orthorhombic SnSi2O6 [C222, orthorhombic] by HSE03 → calculated E_g 4.83 eV
orthorhombic ordered Mn3Ga0.5Al0.5 [Cmmm, orthorhombic], +1.6% biaxial strain in the (001) plane by GGA-PBEsol → net spin moment 0.40 μB/atom
orthorhombic ordered GeS0.25Se0.5Te0.25 [Pmm2, orthorhombic] by GGA-PBEsol → density 5.645 g/cm³, mean nearest-neighbor separation 2.656 angstrom, cell length a 3.928 angstrom, length of lattice vector b 5.623 angstrom, unit cell dimension c 8.099 angstrom, Ge-site bond length averaged over the 6 nearest neighbours 2.826 angstrom
Cu3Au-type Pd3Mn by GGA-PBE → net spin moment 1.13 μB/atom
cubic Mn3AlC [Pm-3m, cubic] by PET-OMat-S (machine-learned potential) (remark: without LO-TO splitting) → highest-frequency Γ mode without LO–TO splitting 726 1/cm
SnGe6Si3 [Cm], +2.4% uniaxial strain along [100] by MACE-MPA-0 (machine-learned potential) → volume per atom 23.6 Å³/atom
tetragonal KLaSn2O6 [P4/mmm, tetragonal], at 7.5 GPa by CHGNet 0.3.0 (machine-learned potential) → volume per atom 13.3 Å³/atom
rhombohedral Zr3NbC4 [R-3m, rhombohedral], +2% biaxial strain in the (0001) plane by SevenNet-0 (machine-learned potential) → volume per atom 13.0 Å³/atom
cubic trinickel silicide (Ni3Si) [Pm-3m, cubic] by GGA-PBEsol → density of states N(E) averaged over approximately E_F ± 0.2 eV 0.552 states/eV per atom, average band velocity magnitude at E_F 1.505 10⁵ m/s, shear modulus (VRH average) 118.7 GPa, E_Hill 305.8 GPa, elastic constant C11 355.1 GPa, elastic constant C12 184.1 GPa; vs experiment: Young's modulus 139.3 GPa
tetragonal ordered SrHf0.5Ti0.5O3 [P4/mbm, tetragonal] by GGA-PBE → heat of formation -3.35 eV/atom
tetragonal Ba2WCrO6 [I4/mmm, tetragonal] by PBE+U → volume per atom 14.3 Å³/atom
monoclinic In3Ga3As5Sb [Cm, monoclinic] by DFT-LDA → volume per atom 25.7 Å³/atom
K3CrF6 [Fm-3m] by DFT-LDA (remark: doubtful: it includes the strain energy of another functional's geometry) → heat of formation -2.97 eV/atom; vs experiment: K3CrF6 (phase not stated): formation enthalpy -2977 kJ/mol
orthorhombic ordered In0.75Ga0.25As0.25Sb0.75 [Pmm2, orthorhombic] by PW91 → volume per atom 33.5 Å³/atom
monoclinic NbMo3N4 [P2/m, monoclinic], on the lattice of HfMo3N4 by GGA-PBE → density of states N(E) averaged over approximately E_F ± 0.2 eV 0.502 states/eV per atom
monoclinic ordered ZnSn0.5Ge0.5O3 [C2/m, monoclinic] by GGA-PBEsol → volume per atom 11.5 Å³/atom